Calculated properties

interstitial-type O defect near the boundary of non-crystalline HfO2 on non-crystalline Al2O3, 4.4 Å into the amorphous HfO2 from interface 2, bonded to 1 Hf + 2 O at charge +2, bonded to 3 Hf at charge -2
functional: HISS
remark: one site in one model; the same calculation in HSE06 missed its lab check
disproportionation energy U_eff for 2 D^q → D^(q+1) + D^(q−1), q = +1: 0.84 eV

monoclinic BiSbTe3 (space group P2/m, no. 10), substitutional Ru impurity at the Sb site, an ordered alloy
functional: r2SCAN+rVV10 with HSE06 band edges
remark: an unsure finite-size correction; this method missed its lab check on levels
zero-phonon energy for electron capture at a centre of charge 0: 0.45 eV
dFC (electron capture, initial charge state 0): 0.07 eV
emission FWHM at 300 K for electron capture in charge state 0: 0.14 eV

gaseous GeF4(NMe3), name: tetrafluoro(trimethylamine)germanium
functional: binary-encounter-Bethe (BEB) theory on G0W0 levels//ωB97X-D3(BJ)
remark: not checked against measurements
Maxwellian electron-impact ionization rate coefficient at Te = 2 eV: 8.5e-17 m³/s
Maxwellian electron-impact ionization rate coefficient at Te = 3 eV: 1.2e-15 m³/s
Maxwellian electron-impact ionization rate coefficient at Te = 5 eV: 1.2e-14 m³/s
Maxwellian electron-impact ionization rate coefficient at Te = 10 eV: 8.6e-14 m³/s

O_i in a-In-Ga-Zn-O (In:Ga:Zn = 2:1:3), at a site where it rests at charge 0 as a peroxide ion, with O bonded to Ga at 1.91 Å, In at 2.38 Å, and O bonded to Zn at 2.01 Å, Zn at 2.02 Å, Zn at 2.15 Å, Fermi level at the conduction band minimum, against ½O2
functional: HSE
remark: a learned potential made the glass; not checked against measurements, and a related check on crystals missed; one site in one model; includes a lasting rearrangement of the glass
defect formation energy E^f[X^q] for q = -2: -0.68 eV